DFT results

* single gas-phase pair of neutral P and Ga atoms, lowest electronic state found, relative to the separate atoms: scalar-relativistic LDA (remark: not checked against measurements) interatomic potential at 0.5 Å 906.1 eV, interatomic potential at 0.6 Å 512.1 eV, interatomic potential at 0.7 Å 286.5 eV, interatomic potential at 0.8 Å 166.4 eV, interatomic potential at 0.9 Å 101.2 eV, interatomic potential at 1 Å 63.81 eV
* single gas-phase pair of neutral C and N atoms, lowest electronic state found, relative to the separate atoms: scalar-relativistic Hartree-Fock (remark: not checked against measurements) interatomic potential at 0.6 Å 70.89 eV, interatomic potential at 0.7 Å 33.25 eV, interatomic potential at 0.8 Å 12.88 eV, interatomic potential at 0.9 Å 2.516 eV, interatomic potential at 1 Å -2.201 eV
* single gas-phase pair of neutral N and Br atoms, lowest electronic state found, relative to the separate atoms: scalar-relativistic PBE0 (remark: not checked against measurements) interatomic potential at 0.125 Å 11489.0 eV, interatomic potential at 0.15 Å 8269.1 eV, interatomic potential at 0.2 Å 4749.6 eV, interatomic potential at 0.25 Å 3045.1 eV, interatomic potential at 0.3 Å 2064.8 eV, interatomic potential at 0.35 Å 1412.4 eV
* an isolated pair of neutral Li and Al atoms, lowest electronic state found, relative to the separate atoms: scalar-relativistic ωB97M-V (remark: not checked against measurements) interatomic potential at 1.2 Å 8.558 eV, interatomic potential at 1.3 Å 6.357 eV, interatomic potential at 1.4 Å 4.686 eV, interatomic potential at 1.5 Å 3.391 eV, interatomic potential at 1.6 Å 2.385 eV, interatomic potential at 1.8 Å 1.041 eV
* single gas-phase pair of neutral Ni and Au atoms, lowest electronic state found, relative to the separate atoms: scalar-relativistic Hartree-Fock (remark: not checked against measurements) interatomic potential at 1.4 Å 31.24 eV, interatomic potential at 1.5 Å 20.17 eV, interatomic potential at 1.6 Å 12.91 eV, interatomic potential at 1.8 Å 4.969 eV, interatomic potential at 2 Å 1.433 eV, interatomic potential at 2.2 Å -0.012 eV
* single gas-phase pair of neutral Mg and Rb atoms, lowest electronic state found, relative to the separate atoms: scalar-relativistic PBE0 (remark: not checked against measurements) interatomic potential at 0.5 Å 935.1 eV, interatomic potential at 0.6 Å 541.6 eV, interatomic potential at 0.7 Å 320.9 eV, interatomic potential at 0.8 Å 201.8 eV, interatomic potential at 0.9 Å 134.9 eV, interatomic potential at 1 Å 94.48 eV
* single gas-phase pair of neutral Ca and Au atoms, lowest electronic state found, relative to the separate atoms: scalar-relativistic LDA (remark: not checked against measurements) interatomic potential at 0.3 Å 8985.3 eV, interatomic potential at 0.35 Å 6031.8 eV, interatomic potential at 0.4 Å 4155.9 eV, interatomic potential at 0.45 Å 2932.9 eV, interatomic potential at 0.5 Å 2125.1 eV, interatomic potential at 0.6 Å 1190.8 eV
* single gas-phase pair of neutral Al and Mn atoms, lowest electronic state found, relative to the separate atoms: scalar-relativistic Hartree-Fock (remark: not checked against measurements) interatomic potential at 1.6 Å 8.079 eV, interatomic potential at 1.8 Å 4.427 eV, interatomic potential at 2 Å 2.443 eV, interatomic potential at 2.2 Å 1.202 eV
* single gas-phase pair of neutral Kr and W atoms, lowest electronic state found, relative to the separate atoms: scalar-relativistic ωB97M-V (remark: not checked against measurements) interatomic potential at 0.8 Å 556.8 eV, interatomic potential at 0.9 Å 347.6 eV, interatomic potential at 1 Å 222.5 eV
* single gas-phase pair of neutral Sr and Y atoms, lowest electronic state found, relative to the separate atoms: scalar-relativistic ωB97M-V (remark: not checked against measurements) interatomic potential at 2.2 Å 3.484 eV, interatomic potential at 2.4 Å 2.138 eV, interatomic potential at 2.6 Å 1.281 eV, interatomic potential at 2.8 Å 0.769 eV, interatomic potential at 3 Å 0.490 eV
* an isolated pair of neutral Be and Cd atoms, lowest electronic state found, relative to the separate atoms: scalar-relativistic PBE0 (remark: not checked against measurements) interatomic potential at 0.9 Å 60.07 eV, interatomic potential at 1 Å 38.96 eV, interatomic potential at 1.1 Å 26.15 eV, interatomic potential at 1.2 Å 18.05 eV, interatomic potential at 1.3 Å 12.70 eV, interatomic potential at 1.4 Å 9.055 eV
* single gas-phase pair of neutral Li and Cr atoms, lowest electronic state found, relative to the separate atoms: scalar-relativistic LDA (remark: not checked against measurements) interatomic potential at 0.07 Å 9104.9 eV, interatomic potential at 0.1 Å 5378.6 eV, interatomic potential at 0.125 Å 3788.0 eV, interatomic potential at 0.15 Å 2805.3 eV, interatomic potential at 0.2 Å 1675.2 eV, interatomic potential at 0.25 Å 1060.8 eV
* single gas-phase pair of neutral As and Hg atoms, lowest electronic state found, relative to the separate atoms: scalar-relativistic Hartree-Fock (remark: not checked against measurements) interatomic potential at 0.35 Å 9088.5 eV, interatomic potential at 0.4 Å 6261.4 eV, interatomic potential at 0.45 Å 4427.1 eV, interatomic potential at 0.5 Å 3160.2 eV, interatomic potential at 0.6 Å 1667.0 eV, interatomic potential at 0.7 Å 950.5 eV
* an isolated pair of neutral B and Nb atoms, lowest electronic state found, relative to the separate atoms: scalar-relativistic r2SCAN (remark: not checked against measurements) interatomic potential at 0.4 Å 856.6 eV, interatomic potential at 0.45 Å 619.1 eV, interatomic potential at 0.5 Å 458.6 eV, interatomic potential at 0.6 Å 266.5 eV, interatomic potential at 0.7 Å 160.4 eV, interatomic potential at 0.8 Å 96.20 eV
* single gas-phase pair of neutral Ca and Fe atoms, lowest electronic state found, relative to the separate atoms: scalar-relativistic r2SCAN (remark: not checked against measurements) interatomic potential at 0.5 Å 990.4 eV, interatomic potential at 0.6 Å 529.8 eV, interatomic potential at 0.7 Å 285.3 eV, interatomic potential at 0.8 Å 161.8 eV, interatomic potential at 0.9 Å 95.97 eV, interatomic potential at 1 Å 58.53 eV
* single gas-phase pair of neutral Se and Te atoms, lowest electronic state found, relative to the separate atoms: scalar-relativistic LDA (remark: not checked against measurements) interatomic potential at 1.3 Å 56.75 eV, interatomic potential at 1.4 Å 36.60 eV, interatomic potential at 1.5 Å 22.70 eV, interatomic potential at 1.6 Å 13.12 eV, interatomic potential at 1.8 Å 2.174 eV, interatomic potential at 2 Å -2.554 eV
* single gas-phase pair of neutral Al and Hf atoms, lowest electronic state found, relative to the separate atoms: scalar-relativistic ωB97M-V (remark: not checked against measurements) interatomic potential at 0.6 Å 734.1 eV, interatomic potential at 0.7 Å 428.1 eV, interatomic potential at 0.8 Å 267.7 eV
* an isolated pair of neutral Ba and La atoms, lowest electronic state found, relative to the separate atoms: scalar-relativistic LDA (remark: not checked against measurements) interatomic potential at 2.4 Å -0.084 eV, interatomic potential at 2.6 Å -1.028 eV, interatomic potential at 2.8 Å -1.379 eV
* single gas-phase pair of neutral Fe and Lu atoms, lowest electronic state found, relative to the separate atoms: scalar-relativistic CCSD(T) (remark: not checked against measurements; less sure, as one determinant describes the pair poorly) interatomic potential at 1.4 Å 13.31 eV, interatomic potential at 1.5 Å 7.436 eV, interatomic potential at 1.6 Å 4.484 eV, interatomic potential at 1.8 Å 0.957 eV, interatomic potential at 2 Å -0.278 eV
* single gas-phase pair of neutral S and Sn atoms, lowest electronic state found, relative to the separate atoms: scalar-relativistic MP2 (remark: not checked against measurements) interatomic potential at 1.2 Å 53.51 eV, interatomic potential at 1.3 Å 34.49 eV, interatomic potential at 1.4 Å 21.17 eV, interatomic potential at 1.5 Å 11.84 eV, interatomic potential at 1.6 Å 5.409 eV, interatomic potential at 1.8 Å -1.731 eV
* single gas-phase pair of neutral Ga and Rh atoms, lowest electronic state found, relative to the separate atoms: scalar-relativistic PBE0 (remark: not checked against measurements) interatomic potential at 1.3 Å 35.28 eV, interatomic potential at 1.4 Å 20.74 eV, interatomic potential at 1.5 Å 11.56 eV, interatomic potential at 1.6 Å 5.781 eV, interatomic potential at 1.8 Å -0.020 eV, interatomic potential at 2 Å -1.980 eV
* an isolated pair of neutral F and Pt atoms, lowest electronic state found, relative to the separate atoms: scalar-relativistic MP2 (remark: not checked against measurements) interatomic potential at 0.25 Å 6743.0 eV, interatomic potential at 0.3 Å 4334.1 eV, interatomic potential at 0.35 Å 2892.8 eV, interatomic potential at 0.4 Å 2009.6 eV, interatomic potential at 0.45 Å 1438.4 eV, interatomic potential at 0.5 Å 1046.4 eV
* single gas-phase pair of neutral Cl and Zr atoms, lowest electronic state found, relative to the separate atoms: scalar-relativistic Hartree-Fock (remark: not checked against measurements) interatomic potential at 1.2 Å 56.50 eV, interatomic potential at 1.3 Å 37.68 eV, interatomic potential at 1.4 Å 24.50 eV, interatomic potential at 1.5 Å 15.38 eV, interatomic potential at 1.6 Å 9.011 eV, interatomic potential at 1.8 Å 1.468 eV
* single gas-phase pair of neutral N and Rb atoms, lowest electronic state found, relative to the separate atoms: scalar-relativistic CCSD(T) (remark: not checked against measurements) interatomic potential at 0.15 Å 8686.9 eV, interatomic potential at 0.2 Å 5034.7 eV, interatomic potential at 0.25 Å 3261.1 eV, interatomic potential at 0.3 Å 2187.2 eV, interatomic potential at 0.35 Å 1497.9 eV, interatomic potential at 0.4 Å 1055.2 eV